Computed values

* TlGeClF6 (P1): r2SCAN meta-GGA effective mass mn* for electrons 2° away from the a axis 0.31 m0, me* at 3° from the ab-plane normal 0.73 m0, me* at 11° from the (010) plane normal 0.97 m0
* TlPuF4 (P4/mmm): r2SCAN meta-GGA me* in the ab plane 11 m0
* C13H11BrO5 (P-1): r2SCAN+rVV10 me* at 6° from the (010) plane normal 1.2 m0, effective electron mass at 6° to the [101] direction 5.6 m0, effective mass mn* for electrons 23° away from the a axis 23 m0
* Tl3Ce3US8 (R-3m): r2SCAN+rVV10 me* in the ab plane 4.8 m0, electron effective mass me* along the c direction 35 m0
* Ba2CaO2F2 (I4/mmm): r2SCAN meta-GGA me* in the ab plane 0.49 m0, electron effective mass me* along the c direction 0.60 m0
* K6Na3AlSb4 (P63/mmc): r2SCAN+rVV10 me* in the ab plane 0.20 m0, electron effective mass me* along the c direction 0.60 m0
* Ga2TeSeS (Cc): r2SCAN+rVV10 me* at 4° from the ab-plane normal 0.14 m0, effective mass mn* for electrons 4° away from the a axis 0.23 m0, electron m* (∥ b) 0.30 m0
* HoErO2Se (P21/m): r2SCAN meta-GGA me* (16° from [001]) 0.50 m0, electron m* (∥ b) 0.96 m0, conduction-band effective mass 16° off the bc-plane normal 1.2 m0
* Cs3HgMn2Br9 (R3m): r2SCAN+U+rVV10 me* in the ab plane 0.41 m0, electron effective mass me* along the c direction 2.3 m0
* Cs2GaTiBr6 (Immm): r2SCAN+U+rVV10 electron mass parallel to the a-axis 1.9 m0, electron m* (∥ b) 22 m0, electron effective mass me* along the c direction 32 m0
* NaCdPO4 (Pnma): r2SCAN meta-GGA electron m* (∥ b) 0.42 m0, electron mass parallel to the a-axis 0.43 m0, electron effective mass me* along the c direction 0.52 m0
* V3TeCl7 (P3m1): r2SCAN+U+rVV10 me* in the ab plane 40 m0
* Li2RuTeO6 (Pnn2): r2SCAN meta-GGA electron m* (∥ b) 2.5 m0, electron effective mass me* along the c direction 4.7 m0, electron mass parallel to the a-axis 12 m0
* K2BO2(OH) (Pnma): r2SCAN meta-GGA electron m* (∥ b) 0.48 m0, electron mass parallel to the a-axis 0.60 m0, electron effective mass me* along the c direction 0.61 m0
* Na2Ca2NpO6 (C2/m): r2SCAN meta-GGA effective electron mass along a* 18 m0, electron m* (∥ b) 20 m0, electron effective mass me* along the c direction 30 m0
* GeS2 (P42/nmc): r2SCAN+rVV10 me* in the ab plane 0.23 m0, electron effective mass me* along the c direction 0.33 m0